Calculated properties

bare Cu(111) vs. a-SiO2 (4.1 OH/nm²), initial uptake of TaCl5 after the inhibitor aniline (100 Pa; a layer with a one-molecule gap in each cell wherever it stays), p_precursor = 10 Pa; transition-state theory on optB88-vdW//r2SCAN+rVV10 (no better than guessing on published processes) (remark: r2SCAN+rVV10 missed its lab check on sticking probabilities; first steps on ideal surfaces, not a film's selectivity; one patch of a glass that a learned potential made; the limits are for a further step that takes 1 s or no time; the slab has a lower form; this approach missed its lab check on selectivity); lower estimate of log10 of the relative uptake rate, Cu(111) vs. SiO2, at T = 250 °C -4.8; lower estimate of log10 of the relative uptake rate, Cu(111) vs. SiO2, at T = 400 °C -7.4; lower estimate of log10 of the relative uptake rate, Cu(111) vs. SiO2, at T = 550 °C -8.9; upper limit of the log10 uptake-rate ratio Cu(111)/SiO2 at 250 °C 0.0; upper limit of the log10 uptake-rate ratio Cu(111)/SiO2 at 400 °C 0.0; upper limit of the log10 uptake-rate ratio Cu(111)/SiO2 at 550 °C -0.1